Calculated properties

When solid Zr(C8H14NO2)2(OiPr)2 (C8H14NO2 has SMILES CCN(CC)C(=O)C=C(C)[O-]) (molecular crystal, space group P21/c, 4 formula units per primitive cell) is calculated with rev-vdW-DF2, the mean bond length ⟨d(Zr–O)⟩ is 2.099 Å, the nearest C–H distance between neighboring molecules is 2.78 Å, the shortest H···H contact between neighboring molecules is 2.23 Å, the nearest O–H distance between neighboring molecules is 2.58 Å and the nearest Zr–C distance between neighboring molecules is 4.13 Å.